First-principles data

With AM05, we obtain for Pt4Pd6LiAg (I4/mmm) (remark: doubtful: it includes the strain energy of another functional's geometry) a formation energy from the elements of -0.08 eV/atom.

With WC, we obtain for GePtO4 (I41md) (remark: doubtful: it includes the strain energy of another functional's geometry) a formation energy from the elements of -1.12 eV/atom.

Calculations on trigonal BaSr2Bi2 (P-3m1, #164) with r²SCAN yield a formation energy from the elements of -1.14 eV/atom.

With GGA-PBEsol, we obtain for orthorhombic YVO4 (Cmcm, #63) a formation energy from the elements of -3.03 eV/atom.

With rSCAN, we obtain for orthorhombic LaAlTa2O8 (Cmmm, #65) (remark: doubtful: it includes the strain energy of another functional's geometry) a formation energy from the elements of -3.17 eV/atom.

Calculations on YGaSe2 (Pm) with r²SCAN yield a formation energy from the elements of -1.46 eV/atom.

Calculations on Zr5Al (Cmmm) with PET-MAD-S 1.6 (machine-learned potential) yield a formation energy from the elements of -0.18 eV/atom.

Calculations on orthorhombic Ga3AlBAs5 (Imm2, #44) with rev-vdW-DF2 yield a formation energy from the elements of -0.17 eV/atom.

With HSE, we obtain for rhombohedral Sr2AgAs (R-3m, #166) (remark: doubtful: it includes the strain energy of another functional's geometry) a formation energy from the elements of -0.76 eV/atom.

Calculations on trigonal CsMgSbBr6 (P312, #149) with LDA yield a formation energy from the elements of -1.46 eV/atom.

With AM05, we obtain for MgCd3Hg2Te6 (P3m1) (remark: doubtful: it includes the strain energy of another functional's geometry) a formation energy from the elements of -0.38 eV/atom.

With BEEF-vdW, we obtain for triclinic AgSb2F12 (P-1, #2) a formation energy from the elements of -2.12 eV/atom.

With GGA-PBEsol, we obtain for NbAuAl (I4mm) a formation energy from the elements of -0.33 eV/atom.

Calculations on 2H-VTe2 with vdW-DF2 yield a formation energy from the elements of -0.22 eV/atom.

Calculations on monoclinic InGaAl4N4P2 (Cm, #8) with MS2 (remark: doubtful: it includes the strain energy of another functional's geometry) yield a formation energy from the elements of -0.59 eV/atom.

Calculations on orthorhombic La2NiCu3 (Pmm2, #25) with r²SCAN yield a formation energy from the elements of -0.21 eV/atom.

Calculations on Cs2KInBr2Cl2 (P2/m) with PET-OMAD-S (machine-learned potential) yield a formation energy from the elements of -1.61 eV/atom.

With LDA, we obtain for orthorhombic ScGaAlN3 (Imm2, #44) a formation energy from the elements of -1.40 eV/atom.

With r²SCAN, we obtain for hexagonal Ti4InMgC2 (P-6m2, #187) a formation energy from the elements of -0.70 eV/atom.

Calculations on monoclinic PbCd3Se4 (Cm, #8) with WC (remark: doubtful: it includes the strain energy of another functional's geometry) yield a formation energy from the elements of -0.46 eV/atom.

With GGA-PBEsol, we obtain for orthorhombic Mg2Cd2SeS3 (Pmm2, #25) a formation energy from the elements of -0.96 eV/atom.

When MgGeO3 (phase not stated) is measured, the formation enthalpy is -1208.3 kJ/mol (298 K). Calculations on monoclinic MgGeO3 (C2/m, #12) with GGA-PBEsol yield a formation energy from the elements of -2.20 eV/atom.

Calculations on Ni2GaAl (Fm-3m) with rSCAN yield a formation energy from the elements of -0.52 eV/atom.

Calculations on InAl2Sb3 (Imm2) with r2SCAN+D3(BJ) yield a formation energy from the elements of -0.22 eV/atom.

With MS0, we obtain for rhombohedral ZrGe3Si2N8 (R-3m, #166) a formation energy from the elements of -0.39 eV/atom.

Calculations on W2VB4 (Immm) with PET-OMAD-S (machine-learned potential) yield a formation energy from the elements of -0.57 eV/atom.

Calculations on tetragonal YNiHgSn2 (I-4m2, #119) with HSE yield a formation energy from the elements of -0.24 eV/atom.

With r²SCAN, we obtain for tetragonal Ti4NiPd (P4/mmm, #123) a formation energy from the elements of -0.38 eV/atom.

Calculations on orthorhombic Ni2As (Immm, #71) with LDA yield a formation energy from the elements of -0.23 eV/atom.

With GGA-PBEsol, we obtain for monoclinic Mg2Si2P3Sb (C2, #5) a formation energy from the elements of -0.29 eV/atom.

With optB88-vdW, we obtain for K2CaSn2S4 (C2/m) (remark: doubtful: it includes the strain energy of another functional's geometry) a formation energy from the elements of -1.27 eV/atom.

With HSE, we obtain for Y4AgAu3Te2 (Imm2) a formation energy from the elements of -0.95 eV/atom.